- Hf(NMe2)4 adsorbed on GaN(0001), with H on three in four of the top Ga atoms, non-dissociative adsorption, θ = 0.95 nm⁻²: HSE06-D3//r2SCAN+rVV10 (remark: not checked against measurements; the slab has an unscreened polarization field; a bond of the surface opens) adsorption energy (negative if bound) -3.07 eV
- RuSi (Pm-3m), Ag solute, chemical potentials bounded by the elemental phases or spontaneous vacancy formation, competing compounds not considered: optB86b-vdW on r2SCAN geometries (remark: not checked against measurements; this route is in doubt) equilibrium activation energy of diffusion as an interstitial, from its most stable site (Ru-rich) 7.57 eV, equilibrium activation energy of diffusion as an interstitial, from its most stable site (Si-rich) 6.97 eV
- Zn2SnO4 (P4122) doped to 1.5×10²¹ cm⁻³ with Mo on the Sn sublattice (12.5% of sites), periodic charge-neutral doping, pristine r2SCAN lattice constants, SOC not included: LAK on r2SCAN geometries (remark: not checked against measurements; one dopant per cell can't show mixed charge states) number of free carriers per dopant in the host's bands 0.00
- F⁻-mediated splitting of SiF3-OSiH3 (SiO2 model cluster) at its Si–O bond under aqueous conditions, 2 additional explicit water molecules, 1 M etchant, associative mechanism: ωB97M-V/SMD//B3LYP-D4 (remark: this method missed its lab check; no saddle was found, so a constrained structure stands in for it) Gibbs energy of the first transition state relative to the separated reactants (Si-F forms, 25 °C) 24.2 kJ/mol
- F⁻-mediated aqueous Si-O bond scission in Si(CH2CH2CF3)(CH3)2-OSiH3, modelling a silylated oxide or a low-k film, 3 additional explicit water molecules, 1 M etchant, associative mechanism: ωB97M-V/C-PCM//B3LYP-D4 (remark: this method missed its lab check) Gibbs energy barrier at 25 °C (largest rise from the reactants or any minimum reached first) 81.3 kJ/mol, log10 of the Eyring rate per bond in s⁻¹ (25 °C, 1 mol/L of etchant) -1.4
- In-Ga-Zn oxide (amorphous, 1:2:1 metal atomic ratio), Ga atom (bonded to 4 O; 3.82 Å from the defect) at interstitial H (charge -1; as a hydroxyl; nearest metals In at 2.7 Å, In at 2.9 Å, Ga at 3.1 Å, Ga at 3.2 Å and In at 3.2 Å): HSE06 on r2SCAN geometries (remark: such values missed their lab check; a learned potential made the glass; metals trap two of the electrons, and in HSE06 such forms are almost never as stable as charge +1; includes a lasting rearrangement of the glass) quadrupole coupling C_Q of ⁷¹Ga 18.9 MHz
- monoclinic HfO2(001) slab confined between the (001) faces of two TaC electrodes, O atom (bonded to 2 Hf at 1.96 to 1.98 Å with an angle of 107°; 2.3 Å from the defect's centre; 3.4 Å into the monoclinic HfO2(001) from the electrode's outer plane) at an O vacancy (2.1 Å into the monoclinic HfO2(001) from the electrode's outer plane) in a stack: r2SCAN ΔSCF (remark: atoms' shifts narrowly missed their lab check; one small model of the interface; the stack has a lower, rebuilt form; atoms move off their sites; the shift's zero is unsure by a few tenths of an eV) core-level O 1s binding-energy shift (relative to the mean line 3 to 5.5 Å from the metal in the monoclinic HfO2(001) without the defect) -0.82 eV
- adsorbate-free monoclinic HfO2(001) surface, ordered monolayer of the thiol C6H5F9S (R-SH → RS* + H*, R = 1H,1H,2H,2H-perfluorohexyl, H* on a surface anion), 2-molecule cell, 2.53 molecules/nm²: optB88-vdW on rev-vdW-DF2 geometries (remark: not checked against measurements; the surface may rebuild to a lower form) reaction energy per molecule (from the uncoated surface and the gas, negative if favourable) -2.35 eV